Computed values

Task: estimate the DFT (PBE) result for N_O in 2H-AgGaO2 (P6_3/mmc, hexagonal) (25% N-doped).
Answer: unit cell dimension a 3.045 Å, c lattice constant 12.51 Å, ⟨d⟩ from the doped site to its 4 NNs 2.047 Å and ΔV/V (per-atom volumes) 0.278 %

Q: What does DFT (r2SCAN) give for α-cristobalite SiO2 (P4_12_12, tetragonal) (remark: doubtful: it includes the strain energy of another functional's geometry)?
A: The ΔH_f is -3.0 eV/atom.
Measurements on it find a formation enthalpy of -909.5 kJ/mol (α-cristobalite, 298 K).

Task: estimate the TPSS result for Sc_Ca in CaHgGeSb2 (P-6m2, hexagonal) (25% Sc-doped).
Answer: average DOS within approximately ±0.4 eV of the Fermi level 0.409 states/eV per atom

Task: estimate the SCAN result for the (001) surface of rock-salt YN (Fm-3m) (17.2 Å film) (remark: doubtful: it includes the strain energy of another functional's geometry).
Answer: γ_surf 1.2 J m⁻²

Q: What does DFT (PBEsol) give for the (100) surface of rutile SnO2 (P42/mnm) (14.5 Å film)?
A: The EA is 6.8 eV.
In the lab, SnO2 (rutile, P42/mnm) shows an electron affinity of 4.5 eV (approximate, from conduction band minimum versus vacuum).

Q: What does PET-OMat-S (machine-learned potential) give for the (10-10) surface of NiMn (R-3m) (4.9 Å film)?
A: The γ_surf is 2.3 J m⁻².

Q: What does DFT (PBEsol) give for a BaHfO2(11-20) slab (R3m, rhombohedral) (d_slab = 3.7 Å)?
A: The work function Φ is 2.3 eV.

Task: estimate the PET-MAD-S 1.6 (machine-learned potential) result for Na2Ag2STe (P4mm, tetragonal).
Answer: highest phonon frequency at q = 0 for the cell used in the calculation 202.8 1/cm

Q: What does DFT (r2SCAN) give for a Ra(110) slab (Im-3m, cubic) (d_slab = 14.3 Å)?
A: The work function Φ is 2.3 eV.

Task: estimate the DFT (PBEsol) result for Sn6Ge3Si5 (P1, triclinic).
Answer: average DOS within approximately ±0.4 eV of the Fermi level 0.107 states/eV per atom

Task: estimate the DFT (r2SCAN) result for Sn2Si (Imma, orthorhombic).
Answer: unit cell dimension a 4.333 Å, unit cell dimension b 4.375 Å and c lattice constant 18.75 Å

Q: What does rev-vdW-DF2 give for As substituting for Te (next to 3 Mo) in WMoTe4 (P-6m2) (1 in 16)?
A: The unit cell dimension a is 3.531 Å, the c lattice constant is 13.81 Å, the ⟨d⟩ from the doped site to its 3 NNs is 2.550 Å and the ΔV/V (per-atom volumes) is -2.081 %.

Q: What does DFT (PBEsol) give for a Ce2BiO2(101) slab (I4/mmm, tetragonal) (d_slab = 7.6 Å)?
A: The mean distance to the closest neighbouring atom is 2.425 Å, the film thickness measured between the outermost atomic centers is 5.932 Å and the minimum distance between any two atoms is 2.172 Å.

Task: estimate the DFT (r2SCAN) result for the (010) surface of H-LaBO3 (P21/m) (5.1 Å film).
Answer: computed lowest direct bandgap 4.176 eV

Q: What does MACE-MPA-0 (machine-learned potential) give for TaSiC2 (P-4m2, tetragonal)?
A: The mean atomic volume is 12 Å³/atom.

Task: estimate the DFT-LDA result for a K2ClBr(10-10) slab (R-3m, rhombohedral) (d_slab = 7.6 Å).
Answer: mean distance to the closest neighbouring atom 2.942 Å, film thickness measured between the outermost atomic centers 7.570 Å and minimum distance between any two atoms 2.827 Å